When a surface Al atom (bonded to 4 O, and to F of the adsorbate; 2.4 Å below the adsorbate-free surface's top heavy atom) beside intact adsorbed HF on bare amorphous Al2O3 substrate (at a coverage of 0.90/nm²) is calculated with PBEsol ΔSCF on r²SCAN+rVV10 geometries (remark: its lab check passed, but had no case like this; one small patch, and a learned potential made the glass; its calibration, in a metal, may not carry over; at best metastable, as a reacted form is lower), the Al 2p3/2 binding energy (referenced to the vacuum level of the adsorbate-free surface, calibrated to one measured line) is 80.32 eV.
When a surface Al atom (bonded to 3 N, and to Cl of the adsorbate; level with the adsorbate-free surface's top heavy atom; Al-N 1.84 to 1.91 Å, Al-adsorbate Cl 2.29 Å; one of 2 alike) beside intact adsorbed HfCl4 on bare AlN (10-10) substrate (at a coverage of 1.08/nm²) is calculated with PBEsol ΔSCF on r²SCAN+rVV10 geometries (remark: its lab check passed, but had no case like this; its calibration, in a metal, may not carry over), the Al 2p3/2 binding energy (referenced to the vacuum level of the adsorbate-free surface, calibrated to one measured line) is 78.64 eV.